First-principles data

Task: estimate the GFN1-xTB (tight binding) result for the gallium aluminum arsenide GaAl4As5 (space group Cm, monoclinic) (remark: without LO-TO splitting).
Answer: top zone-centre optical mode 350 cm-1